{"formula": "In on Si's site near the interface of SiO2 on Si(001) (model 3)", "case": "3.4 Å deep in Si, measured from interface 1", "xc": "HSE", "remark": "one site in one model; shallow levels aren't counted", "charge state of lowest formation energy with EF at the silicon valence band edge [e]": 0.00, "stable charge state at the Si CBM [e]": -1}
{"formula": "oxygen vacancy (V_O) in the vicinity of the Al2O3/Si(001) interface", "case": "5.3 Å into amorphous Al2O3 from interface 2, the lower (001) face of Si against Al2O3, site bonded to 3 Al", "xc": "HISS", "remark": "one site in one model; shallow levels aren't counted; includes a wider rearrangement of the stack; a lower structure may be missing", "charge state of lowest formation energy with EF at the silicon valence band edge [e]": 2, "stable charge state at the Si CBM [e]": 0.00}
{"formula": "Si(001)/Si4O5N2 interface", "case": "Si dangling bond (backed by three Si, a centre of the Pb family) with added O near the interface, 0.9 Å deep in Si, measured from interface 1", "xc": "TASK", "remark": "one site in one model; shallow levels aren't counted; a lower structure may be missing; the passivant also bonds to other atoms; its rebonding leaves an atom further out short of a bond", "charge state of lowest formation energy with EF at the silicon valence band edge [e]": 0.00, "stable charge state at the Si CBM [e]": -1}
{"formula": "V_O+NH defect near the interface of a HfO2 layer on Si(001)", "case": "a-HfO2 region, 0.3 Å from interface 1 (top face of Si(001) facing HfO2)", "xc": "HISS", "remark": "one site in one model; shallow levels aren't counted; the passivant doesn't stay bonded at the defect; includes a wider rearrangement of the stack; its depth differs with its charge", "charge state of lowest formation energy with EF at the silicon valence band edge [e]": 2, "stable charge state at the Si CBM [e]": 0.00}